formula & symmetry & functional & result \\
\hline
Fe$_2$AsI$_8$ & Cm, no. 8 & r2SCAN+U+rVV10 & V$_{zz}$(As) -2.12 ×10²¹ V/m²; η of the EFG at As 0.88; unsigned quadrupole coupling constant (QCC) of As 16.0 MHz; highest As NQR frequency 8.94 MHz \\
MgCu8In3 & R3m & DFT (r2SCAN) & V$_{zz}$(Mg) -0.13 ×10²¹ V/m²; η of the EFG at Mg 0.00; unsigned quadrupole coupling constant (QCC) of Mg 0.603 MHz; highest Mg NQR frequency 0.181 MHz \\
Na$_2$Po$_5$ & C2/m, no. 12 & r2SCAN+rVV10 & V$_{zz}$(Na) 0.44 ×10²¹ V/m²; η of the EFG at Na 0.35; unsigned quadrupole coupling constant (QCC) of Na 1.12 MHz; highest Na NQR frequency 0.569 MHz \\
Ra2EuWO6 & Fm-3m & DFT (r2SCAN) & V$_{zz}$(Ra) 0.00 ×10²¹ V/m²; V$_{zz}$(W) 0.04 ×10²¹ V/m²; η of the EFG at W 0.15; V$_{zz}$(O) -0.08 ×10²¹ V/m²; η of the EFG at O 0.02; unsigned quadrupole coupling constant (QCC) of O 0.050 MHz \\
Co2TaGa & P63/mmc & DFT (r2SCAN) & V$_{zz}$(Co) -2.72 ×10²¹ V/m²; η of the EFG at Co 0.31; unsigned quadrupole coupling constant (QCC) of Co 27.6 MHz; highest Co NQR frequency 5.85 MHz; V$_{zz}$(Ta) -13.9 ×10²¹ V/m²; η of the EFG at Ta 0.13 \\
K4CuSi2O7 & P-1 & r2SCAN+U & V$_{zz}$(Cu) -4.94 ×10²¹ V/m²; η of the EFG at Cu 0.43; unsigned quadrupole coupling constant (QCC) of Cu 26.3 MHz; highest Cu NQR frequency 13.5 MHz; V$_{zz}$(Si) -3.77 ×10²¹ V/m²; η of the EFG at Si 0.56 \\
Y$_2$NiRh$_4$P$_3$ & P-4m2, no. 115 & DFT (r2SCAN) & V$_{zz}$(Y) -1.92 ×10²¹ V/m²; η of the EFG at Y 0.13; V$_{zz}$(Ni) 0.17 ×10²¹ V/m²; η of the EFG at Ni 0.00; unsigned quadrupole coupling constant (QCC) of Ni 0.669 MHz; highest Ni NQR frequency 0.334 MHz \\
RbNp(SO$_4$)$_2$ & P2$_1$/c, no. 14 & r2SCAN+U & V$_{zz}$(Rb) 1.42 ×10²¹ V/m²; η of the EFG at Rb 0.81; unsigned quadrupole coupling constant (QCC) of Rb 4.57 MHz; highest Rb NQR frequency 2.52 MHz \\